Computed values

r²SCAN+rVV10 predicts that a surface Ti atom (bonded to 5 N, and to F of the adsorbate; level with the adsorbate-free surface's top heavy atom; one of 4 alike) beside the adsorbed product of the step MoF6 → MoF5* + F* on bare TiN(100) (coverage 0.86 per nm²) (remark: the program warned about the relaxation's electronic state; may be in another magnetic state; the product may have lower forms) has a minimum Ti–N bond length of 2.07 Å, a longest Ti–N bond length of 2.16 Å and a Ti(surface)-F(adsorbate) bond distance of 2.02 Å.